Q: What does r2SCAN on HSE06 geometries give for a defect pair of an O vacancy and a Ti-for-Zr substitution in m-ZrO2 (charge 0, spin 1, on the O site with 3 Zr at a mean 2.09 Å, about C1 symmetry, nucleus: Zr with 6 O at 2.04 to 2.16 Å, 4.14 Å from the atom with the most spin) (remark: hardly checked against measurements for such a metal; the isotropic part lacks core polarization; in a test radical the isotropic part was over 25% off the all-electron value)?
A: The axial ⁹¹Zr hyperfine coupling b (A∥ = a + 2b) is -3.60 MHz.